Computed values

With SevenNet-l3i5+D3(BJ) (machine-learned potential), we obtain for InAlS3 (space group Cm) a formation energy of -0.9 eV per atom.
Calculations on TlAuNAs (space group R3m, #160) (at p = 3 GPa) with DFT (PBEsol) yield a lattice constant a of 3.562 Å, a lattice constant c of 21.30 Å, a density of 10.43 g/cm³ and a mean distance to the nearest neighbour of 2.244 Å.
With PET-MAD-S 1.6 (machine-learned potential), we obtain for TiTa2Si6 (space group C222) (-0.8% uniaxial strain along [100]) a volume of 14 Å³ per atom.
With DFT (PBE), we obtain for Li2Fe3TeO8 (space group P63mc) (+0.75% biaxial strain in the (0001) plane) a lattice constant a of 6.000 Å, a lattice constant c of 9.837 Å, a density of 4.732 g/cm³, a mean distance to the nearest neighbour of 1.971 Å, a shortest distance from Fe to its first shell of neighbours of 1.966 Å and a longest distance from Fe to its first shell of neighbours of 2.133 Å.
With rev-vdW-DF2, we obtain for Sn7GeO8 (space group Cm) a formation energy of -1.3 eV per atom.
Calculations on CsKNiF₆ (space group F4̄3m, #216) (lattice fixed to that of CsRbNiF₆) with hybrid DFT (HSE06) yield a theoretical smallest direct gap of 4.420 eV.
With r2SCAN+rVV10, we obtain for VS2 (space group P-3m1) (+3.6% biaxial strain in the (0001) plane) a volume of 18 Å³ per atom.
With GW (G0W0@PBE), we obtain for cubic BaZrO3 (space group Pm-3m) (started as P4mm) a theoretical band gap of 4.6 eV. Experiment gives it a band gap of 5.3 eV (cubic perovskite).
With DFT (PBEsol), we obtain for ZnLu₂O₄ (space group I4/mmm, #139) a volume of 12 Å³ per atom.
With DFT (PBEsol), we obtain for a sheet of WSSe (-1.5% biaxial strain in its plane) (remark: doubtful) an electron affinity of 4.0 eV.
Calculations on HfCo6Ge6 (space group P6/mmm) with DFT (PBEsol) yield a lattice constant a of 4.988 Å, a lattice constant c of 7.705 Å, a density of 9.682 g/cm³ and a mean distance to the nearest neighbour of 2.429 Å.
Calculations on YCuOSe (space group R3m, #160) with DFT (PBEsol) yield a theoretical band gap of 0.9 eV. Measurements on YCuOSe (P4/nmm) find an optical gap of 2.58 eV (polycrystal, bulk sample).
Calculations on PbZrCO (space group P3m1, #156) with rev-vdW-DF2 (remark: doubtful: the gap is so narrow that the bands may be inverted) yield an electron effective mass of 0.64 electron masses.
Calculations on RbAu (space group Pm3̄m, #221) (biaxial ε∥ = +1.5%, (001) plane) with HSE06@PBE yield a theoretical band gap of 0.5 eV.
With PW91, we obtain for Ba₂CaIrO₆ (space group Fm3̄m, #225) (remark: not the ground state; doubtful) a density of states within about 0.2 eV of the Fermi level of 0.269 states/eV per atom and a spin polarisation near the Fermi level of 27.69 %.
With DFT (PBEsol), we obtain for ordered Ga₀.₇₅Al₀.₂₅N (space group P3m1, #156) (uniaxial strain ε = -1.6% along [0001]) a volume of 11 Å³ per atom.
With optB88-vdW, we obtain for Cu (space group Fm-3m) an elastic constant C44 of 86.22 GPa, a Poisson's ratio (Hill average) of 0.342, a longitudinal speed of sound in a polycrystal of 5.030 km/s, a transverse speed of sound in a polycrystal of 2.464 km/s and an elastic Debye temperature of 362.2 K. Experimentally, it has a C44 of 75 GPa (single crystal, 300 K), a Poisson's ratio of 0.343 (rolled), a longitudinal speed of sound of 4600 m/s (293 K), a transverse speed of sound of 2320 m/s, or 2.32 km/s (A1 (fcc)) and a Debye temperature of 315 K (fcc).
Calculations on Si₆C₅Ge (space group Pmm2, #25) with DFT (PBEsol) yield a density of states within about 0.4 eV of the Fermi level of 0.082 states/eV per atom.
With SevenNet-0+D3(BJ) (machine-learned potential), we obtain for Mg₂CdSnO₄ (space group Pm, #6) (remark: without LO-TO splitting) a highest zone-center phonon of 597 cm⁻¹.
Calculations on WMoRh₃Al₇ (space group P312, #149) with PET-OMAD-S (machine-learned potential) yield a volume of 14 Å³ per atom.
Calculations on ZrNbCN (space group P4mm, #99) (uniaxial strain ε = +3% along [001]) with MACE-MPA-0 (machine-learned potential) yield an energy relative to the unstrained cell of 12.12 meV/atom and a uniaxial stress, positive in tension of 9.994 GPa.
With PBEsol+D3(BJ), we obtain for In₉Ga₃Se₆TeS₅ (space group P31m, #157) (biaxial ε∥ = -1%, (0001) plane) an electron effective mass of 0.11 electron masses.
With Stillinger-Weber (force field), we obtain for ordered CdSe₀.₅Te₀.₅ (space group P3m1, #156) (biaxial ε∥ = -1.5%, (112̄0) plane) an energy relative to the unstrained cell of 3.887 meV/atom and a mean in-plane stress, positive in tension of -1.363 GPa.
With DFT (r2SCAN), we obtain for ordered CoSi₀.₂₅Ge₀.₇₅ (space group R3, #146) (biaxial ε∥ = +2%, (0001) plane) an energy relative to the unstrained cell of 10.35 meV/atom and a mean in-plane stress, positive in tension of 7.076 GPa.
With PET-MAD-S 1.6 (machine-learned potential), we obtain for marcasite-type RuTe2 (space group Pnnm) (+1.2% uniaxial strain along [100]) an energy relative to the unstrained cell of 1.245 meV/atom and a uniaxial stress, positive in tension of 1.435 GPa.
With PBE+U, we obtain for Ba₃HfTi₂O₉ (space group P4/mmm, #123) (remark: doubtful) a hole mass (harmonic mean over directions) of 1.206 m_e.
With PBE+D3(BJ), we obtain for ZrSSe (space group P3m1, #156) (uniaxial strain ε = -1.2% along [112̄0]) (remark: without LO-TO splitting) a highest zone-center phonon of 313 cm⁻¹.
Calculations on Ta3W2Pt5 (space group P4/mmm) (-0.75% biaxial strain in the (001) plane) with PBE+rVV10L yield a density of states within about 0.2 eV of the Fermi level of 0.706 states/eV per atom, an energy relative to the unstrained cell of 2.705 meV/atom and a mean in-plane stress, positive in tension of -3.510 GPa.
With DFT (PBE), we obtain for CaHfTa₂O₈ (space group P2, #3) a volume of 13 Å³ per atom.
With PET-OMat-S (machine-learned potential), we obtain for SbB7N8 (space group P-6m2) (remark: doubtful: it includes the strain energy of another functional's geometry) a formation energy of 0.3 eV per atom.
Calculations on CuAu-ordered In₀.₅Ga₀.₅Sb (shear strain of +3.6% between the [110] and [001] directions) with CHGNet 0.3.0 (machine-learned potential) yield a lowest optical phonon at the zone centre (negative if imaginary) of 35.03 cm⁻¹.
Calculations on LiCu4BiO4 (space group C2) (-0.5% biaxial strain in the (001) plane) with DFT (PBEsol) yield a longest distance from Li to its first shell of neighbours of 2.066 Å and a strain normal to the (001) plane of 0.443 %.